Computed values

r²SCAN on HSE06 geometries gives Ca on Hf's site next to Ta on Hf's site in monoclinic HfO2 (space group P21/c) (charge -2, spin 1/2, about C1 symmetry, nucleus: Hf with 7 O at 2.06 to 2.25 Å, 3.43 Å from the atom with the most spin) (remark: hardly checked against measurements for such a metal; the isotropic part lacks core polarization) a ¹⁷⁷Hf Fermi contact hyperfine interaction of 8.68 MHz and a dipolar ¹⁷⁷Hf hyperfine coupling constant T (A∥ = a_iso + 2T) of 0.47 MHz.